First-principles data

Compound & Symmetry & System & Theory & Remark & Result \\
\hline
Co₂FeSn₃ & Cmmm, No. 65 & uniaxial [100] strain of -0.5% & PBEsol & - & D(E) averaged from about 0.2 eV below to about 0.2 eV above EF 1.041 states/eV per atom; spin polarization around the Fermi energy -60.63 %; maximum atom-resolved spin moment 1.409 μB; strain energy per atom 0.254 meV/atom; σ_uniaxial (tensile > 0) -0.944 GPa \\
I₆Rb₂W & Fm3̄m, No. 225 & - & WC+SOC & - & D(E) averaged from about 0.2 eV below to about 0.2 eV above EF 0.984 states/eV per atom \\
hcp Cd & - & at a pressure of 8 GPa & SCAN & doubtful: the cell isn't fully relaxed & D(E) averaged from about 0.2 eV below to about 0.2 eV above EF 0.179 states/eV per atom; ⟨vF⟩ 15.37 10⁵ m/s \\
Ag2PbGeS4 & C2/m & on the lattice of Na2PbGeS4 & PBEsol & - & D(E) averaged from about 0.2 eV below to about 0.2 eV above EF 0.383 states/eV per atom \\
Rh4SiAs & R-3m & - & r2SCAN+rVV10 & - & D(E) averaged from about 0.2 eV below to about 0.2 eV above EF 0.465 states/eV per atom \\
BaCaO₄V & I4mm, No. 107 & at the lattice parameters of SrCaVO₄ & PBE & - & D(E) averaged from about 0.2 eV below to about 0.2 eV above EF 0.318 states/eV per atom; spin polarization around the Fermi energy 83.73 %; maximum atom-resolved spin moment 0.755 μB \\
AgCuTi₂ & P4mm, No. 99 & - & PBE & - & D(E) averaged from about 0.2 eV below to about 0.2 eV above EF 0.611 states/eV per atom; ⟨vF⟩ 3.600 10⁵ m/s \\
AuCrTe₂ & P3̄m1, No. 164 & - & PBEsol & - & D(E) averaged from about 0.2 eV below to about 0.2 eV above EF 0.374 states/eV per atom; ⟨vF⟩ 5.274 10⁵ m/s; spin polarization around the Fermi energy 26.54 %; maximum atom-resolved spin moment 3.120 μB \\
InBSeF4 & F-43m & - & PBE & - & D(E) averaged from about 0.2 eV below to about 0.2 eV above EF 0.106 states/eV per atom \\
Au₂Ge₂Te₅ & P3̄m1, No. 164 & at the lattice parameters of Ge₂Ga₂Te₅ & r2SCAN & doubtful & D(E) averaged from about 0.2 eV below to about 0.2 eV above EF 0.479 states/eV per atom \\
CdI2-type PtSe₂ & - & - & r2SCAN & - & D(E) averaged from about 0.2 eV below to about 0.2 eV above EF 0.199 states/eV per atom \\
AgBSi & P63/mmc & at 5 GPa & PBEsol & - & D(E) averaged from about 0.2 eV below to about 0.2 eV above EF 0.147 states/eV per atom \\